At the DFT (r2SCAN) level, MgCo5Ga4(110) in P4/mmm (8.1 Å slab) (remark: doubtful) shows an E_vac − EF of 4.51 eV.